First-principles data

PBEsol gives a 6-atom Nb cluster on bare TiN(100) (lowest form found, unreacted with the surface) (remark: the same calculation in r2SCAN+rVV10 missed its lab check; a larger cell may hold a lower, longer shape) a per-atom dissociation energy of the supported cluster into isolated adatoms of 2.37 eV, a binding energy of one atom to the rest of the adsorbed cluster, relative to an isolated adatom (positive if bound) of 3.53 eV, a formation energy per atom with respect to bulk metal of 1.36 eV, a ΔE of fission into supported clusters of size 4 and 2 of 2.31 eV and a ΔE of fission into supported clusters of size 3 and 3 of 4.22 eV.
PBEsol gives Au_4 supported on non-terminated Si(100) with a p(2×2) buckled-dimer structure (lowest form found, unreacted with the surface) (remark: the same calculation in r2SCAN+rVV10 missed its lab check; may include a change of the surface itself; rests on an intact structure that is metastable against reacting with the surface) a per-atom dissociation energy of the supported cluster into isolated adatoms of 0.10 eV and a binding energy of one atom to the rest of the adsorbed cluster, relative to an isolated adatom (positive if bound) of 0.37 eV.
RPBE gives cluster of 2 Cu atoms on Ru(0001) (lowest form found, unreacted with the surface) (remark: the same calculation in r2SCAN+rVV10 missed its lab check) a per-atom dissociation energy of the supported cluster into isolated adatoms of 0.07 eV, a binding energy of one atom to the rest of the adsorbed cluster, relative to an isolated adatom (positive if bound) of 0.14 eV, a formation energy per atom with respect to bulk metal of 0.18 eV and a binding energy per atom relative to free atoms (positive = bound) of 2.86 eV.
rev-vdW-DF2 gives a 4-atom Cu cluster on α-cristobalite SiO2(101) with 4.9 single silanols per nm² (lowest form found, unreacted with the surface) (remark: the same calculation in r2SCAN+rVV10 missed its lab check; the flat form isn't level) a per-atom dissociation energy of the supported cluster into isolated adatoms of 1.39 eV, a formation energy per atom with respect to bulk metal of 1.74 eV, a binding energy per atom relative to free atoms (positive = bound) of 1.86 eV and a ΔE of fission into supported clusters of size 2 and 2 of 0.82 eV.
r2SCAN+rVV10 gives W ad-cluster of 3 atoms on a freestanding MoS₂ sheet one layer thick, lacking one in 16 of its top S atoms (lowest form found, unreacted with the surface) (remark: this method missed its lab check; each separated part has a vacancy of its own; rests on an intact structure that is metastable against reacting with the surface; the flat form isn't level) a per-atom dissociation energy of the supported cluster into isolated adatoms of 0.36 eV and a binding energy of one atom to the rest of the adsorbed cluster, relative to an isolated adatom (positive if bound) of 0.68 eV.
rev-vdW-DF2 gives Ir_n (n = 5) on bare rutile-phase TiO₂(110) (lowest form found, unreacted with the surface) (remark: the same calculation in r2SCAN+rVV10 missed its lab check; depends on the slab's thickness) a per-atom dissociation energy of the supported cluster into isolated adatoms of 2.39 eV, a binding energy of one atom to the rest of the adsorbed cluster, relative to an isolated adatom (positive if bound) of 3.05 eV, a formation energy per atom with respect to bulk metal of 2.49 eV, a binding energy per atom relative to free atoms (positive = bound) of 5.22 eV and a ΔE of fission into supported clusters of size 3 and 2 of 3.94 eV.
r2SCAN+rVV10 predicts that Sb_3 on clean distorted-cubic TaN(100) (lowest form found, unreacted with the surface) (remark: this method missed its lab check; the slab's magnetism may be an artefact; a soft, vacancy-free slab, unlike the real crystal) has a per-atom dissociation energy of the supported cluster into isolated adatoms of 0.42 eV, a binding energy of one atom to the rest of the adsorbed cluster, relative to an isolated adatom (positive if bound) of 0.43 eV and a binding energy per atom relative to free atoms (positive = bound) of 3.38 eV.
PBEsol predicts that a supported Ir_3 cluster on bare RuO₂(110) (lowest form found, unreacted with the surface) (remark: the same calculation in r2SCAN+rVV10 missed its lab check; rests on an intact structure that is metastable against reacting with the surface; the slab's magnetism may be an artefact) has a per-atom dissociation energy of the supported cluster into isolated adatoms of 1.12 eV.
PBEsol gives a 2-atom Mo cluster on hydroxylated monoclinic HfO2(-111), with 2.3 terminal OH and 2.3 bridging OH per nm² (lowest form found, unreacted with the surface) (remark: the same calculation in r2SCAN+rVV10 missed its lab check; a cluster changed between flat and heaped in this method) a per-atom dissociation energy of the supported cluster into isolated adatoms of 1.50 eV, a binding energy of one atom to the rest of the adsorbed cluster, relative to an isolated adatom (positive if bound) of 2.99 eV, a formation energy per atom with respect to bulk metal of 3.63 eV and a binding energy per atom relative to free atoms (positive = bound) of 3.49 eV.
PBEsol predicts that a 5-atom In cluster on W(110) (lowest form found, unreacted with the surface) (remark: the same calculation in r2SCAN+rVV10 missed its lab check) has a per-atom dissociation energy of the supported cluster into isolated adatoms of 0.25 eV, a binding energy of one atom to the rest of the adsorbed cluster, relative to an isolated adatom (positive if bound) of 0.32 eV, a binding energy per atom relative to free atoms (positive = bound) of 3.56 eV and a ΔE of fission into supported clusters of size 3 and 2 of 0.47 eV.
PBEsol predicts that an adsorbed titanium cluster of 3 atoms on clean α-Al₂O₃(0001) (lowest form found, unreacted with the surface) (remark: the same calculation in r2SCAN+rVV10 missed its lab check) has a per-atom dissociation energy of the supported cluster into isolated adatoms of 0.84 eV, a binding energy of one atom to the rest of the adsorbed cluster, relative to an isolated adatom (positive if bound) of 1.21 eV, a formation energy per atom with respect to bulk metal of 1.37 eV and a binding energy per atom relative to free atoms (positive = bound) of 4.46 eV.
RPBE predicts that cluster of 2 Cu atoms on Ti(0001) (lowest form found, unreacted with the surface) (remark: the same calculation in r2SCAN+rVV10 missed its lab check; the slab's magnetism may be an artefact) has a per-atom dissociation energy of the supported cluster into isolated adatoms of 0.12 eV, a binding energy of one atom to the rest of the adsorbed cluster, relative to an isolated adatom (positive if bound) of 0.25 eV, a formation energy per atom with respect to bulk metal of -0.12 eV and a binding energy per atom relative to free atoms (positive = bound) of 3.16 eV.